First-principles data

An In atom (bonded to 5 O; to 6 O without the defect; 2.58 Å from the defect) at an O vacancy holding one H (charge -1; as H on metal; the missing O was bonded to 2 In and 1 Zn; nearest metals In at 1.9 Å, In at 2.0 Å, In at 2.6 Å, Ga at 3.2 Å and Ga at 3.3 Å) in amorphous InGaZnO4 (cooled at 270 K/ps) was studied in LAK on r2SCAN geometries (remark: such values missed their lab check, which had only other elements; a learned potential made the glass; metals trap two of the electrons, and in HSE06 such forms are almost never as stable as charge +1; includes a lasting rearrangement of the glass), where its quadrupole coupling C_Q of ¹¹⁵In equals 156 MHz.